When oxygen interstitial close to the amorphous HfO2/amorphous SiO2 interface (5.3 Å into the amorphous HfO2 from interface 1, bonded to 2 O at charge +2, bonded to 3 Hf at charge -2) is calculated with HISS (remark: one site in one model; a metastable level in HSE06; the same calculation in HSE06 missed its lab check), the (+2/+1) charge transition level above the VBM of amorphous HfO2 is 1.97 eV.
We ran r2SCAN on an O vacancy with added H near the interface of amorphous HfO2 on amorphous Al2O3 (0.1 Å into the amorphous Al2O3 from interface 1) (remark: one site in one model; one charge is only metastable; the glass itself may hold the carrier; the same calculation in HSE06 missed its lab check) and found that its (+1/0) charge transition level above the VBM of amorphous HfO2 is 4.82 eV.